{"compound": "ordered Si0.5Ge0.5", "space_group": "No. 156", "system": "+2.4% biaxial strain in the (0001) plane", "method": "DFT-PBEsol", "strain normal to the (0001) plane [%]": -0.942}
{"compound": "ordered SnS0.5Se1.5", "space_group": "No. 156", "system": "-1.5% biaxial strain in the (0001) plane", "method": "PBE+D3(BJ)", "strain normal to the (0001) plane [%]": 1.495}
{"compound": "Pd6SiGe2", "space_group": "No. 143", "system": "+2.4% biaxial strain in the (0001) plane", "method": "DFT-PBE", "strain normal to the (0001) plane [%]": -4.418}
{"compound": "ordered Mg0.125Cd0.375Zn0.5O", "space_group": "No. 156", "system": "+2.25% biaxial strain in the (0001) plane", "method": "DFT-PBE", "strain normal to the (0001) plane [%]": -2.082}
{"compound": "ordered Ge0.25Si0.75", "space_group": "No. 160", "system": "+1% biaxial strain in the (0001) plane", "method": "DFT-PBEsol", "strain normal to the (0001) plane [%]": -0.431}
{"compound": "HfSnS2Se2", "space_group": "No. 156", "system": "+1% biaxial strain in the (0001) plane", "method": "rev-vdW-DF2", "strain normal to the (0001) plane [%]": -0.617}
{"compound": "Mn3IrAl3Sn", "space_group": "P-6m2", "system": "-2.4% biaxial strain in the (0001) plane", "method": "DFT-PBE", "strain normal to the (0001) plane [%]": 1.497}
{"compound": "In2GaAlO6", "space_group": "R3", "system": "+1% biaxial strain in the (0001) plane", "method": "DFT-PBEsol", "strain normal to the (0001) plane [%]": -0.788}